Rb2PdH2 [I4/mmm], (001) slab, 6.3 Å thick film; evGW0@PBEsol (remark: doubtful); calculated band gap 2.47 eV